[transition-state theory on ωB97M-V//r2SCAN+rVV10] amorphous SiO2 with 4.1 OH/nm², reaction [C6H4N3]* + MoO2Cl2 → Cl* + [C6H4N3]MoO2Cl at a full inhibitor layer of benzotriazole (bound by benzotriazole + OH* → C6H4N3* + H2O; 2.1 per nm²), 1.45 nm² cell, gas at 10 Pa (remark: not checked against measurements; an unconfirmed saddle; one patch of a glass that a learned potential made; the slab has a lower form; with estimated vibrations): log10 of the net rate per site in s⁻¹, ignoring competing reactions (250 °C) = -2.2, log10 of the net rate per site in s⁻¹, ignoring competing reactions (400 °C) = -1.8, log10 of the net rate per site in s⁻¹, ignoring competing reactions (550 °C) = -1.5